At the PBEsol level, a neutral Xe interstitial in Eu3GaO6 in Cmc21 (40-atom cell, from the pure elements) shows a formation energy of 7.65 eV.
According to LDA, neutral V_W (site 2 of 2) in hP16-tungsten triboride in P63/mmc (boron-rich, 48 atoms/cell) (remark: doubtful: it includes the strain energy of another functional's geometry) has a formation energy of 4.28 eV.
At the optB88-vdW level, neutral S_i in Ge7S3SeTe3 in P1 (vs. pure elements, 70 atoms/cell) (remark: doubtful: it includes the strain energy of another functional's geometry) shows a formation energy of 1.14 eV.
According to optB88-vdW, a neutral La vacancy in LaYO3 in P-6m2 (30-atom cell, from the pure elements) (remark: doubtful: it includes the strain energy of another functional's geometry) has a formation energy of 10.49 eV.
According to r2SCAN, a neutral C vacancy in Sn2Si5C in Pm (32-atom cell, from the pure elements) has a formation energy of -3.86 eV.
At the PBEsol level, neutral Zn_Ca in Zn6Ca2Si3 in P31m (vs. pure elements, 33 atoms/cell) (remark: doubtful: the cell's symmetry or starting geometry may have kept it from a lower structure) shows a formation energy of 3.31 eV.
According to HSE06, neutral V_Zr in ZrHf3Mg3 in P63/m (vs. pure elements, 28 atoms/cell) (remark: doubtful: it includes the strain energy of another functional's geometry) has a formation energy of 2.80 eV.
According to PBEsol, neutral F_i in zinc-blende ZnPo (zinc-rich, 32 atoms/cell) has a formation energy of -2.03 eV.
According to PET-MAD-S 1.6 (machine-learned potential), neutral V_Ta (site 2 of 2) in PtTa in Pmma (tantalum-rich, 24 atoms/cell) has a formation energy of 2.22 eV.
According to optB88-vdW, neutral V_Pd (5-fold site) in GaPd2LaGe in P4/nmm (vs. pure elements, 30 atoms/cell) (remark: doubtful: it includes the strain energy of another functional's geometry) has a formation energy of 1.58 eV.
According to HSE06, neutral V_Ga (site 4 of 6) in Ga6P3AsSb2 in P3m1 (vs. pure elements, 36 atoms/cell) (remark: doubtful: it includes the strain energy of another functional's geometry) has a formation energy of 4.70 eV.
At the HSE06 level, neutral Sb_Ga (next to 4 P) in ordered GaP0.625Sb0.375 in R3 (vs. pure elements, 32 atoms/cell) (remark: doubtful: it includes the strain energy of another functional's geometry) shows a formation energy of 0.99 eV.